r2SCAN meta-GGA predicts that an O atom (bonded to 2 In and 1 Ga; 3.09 Å from the defect) at an O vacancy (charge 0; the missing O was bonded to 1 In and 2 Ga; nearest metals Ga at 1.4 Å, Ga at 1.5 Å, In at 2.3 Å, In at 3.3 Å and In at 3.7 Å) in InGaZnO₄ quenched into the amorphous state at 270 K ps⁻¹ (remark: such values missed their lab check; a learned potential made the glass; includes a lasting rearrangement of the glass) has a C_Q(¹⁷O) of 5.30 MHz and a quadrupolar asymmetry parameter ηQ of 0.21.